DFT results

chlorinated monoclinic HfO2(-111), with 2.3 terminal Cl and 6.9 bridging Cl per nm², aniline adsorbed, 1.31 nm² cell
functional: transition-state theory on rev-vdW-DF2//r2SCAN+rVV10
remark: not checked against measurements; includes the strain of a crowded layer
k$_{B}$ T² d ln k$_{des}$/dT for molecular desorption at 250 °C: 0.48 eV
log10(k$_{des}$/s⁻¹) for molecular desorption at 150 °C: 11.4
log10(k$_{des}$/s⁻¹) for molecular desorption at 250 °C: 12.5